Calculated properties

fluorinated (-111) face of monoclinic-phase HfO2 carrying 18.3 fluorine atoms per square nanometer, surface Hf atom (bonded to 4 F and 4 O; 2.2 Å below the adsorbate-free surface's top heavy atom) beside intact adsorbed W(CO)6, 0.76 nm⁻² coverage; PBEsol ΔSCF on r2SCAN+rVV10 geometries (remark: its lab check passed, but had no case like this; the surface is metastable, as it has a lower form; its calibration, in a metal, may not carry over; a bond of the surface opens; less sure, as electrons probably drifted into a level that the hole pulls down; less sure for a transition metal in a compound); Hf 4f7/2 binding energy (referenced to the vacuum level of the adsorbate-free surface, calibrated to one measured line) 24.26 eV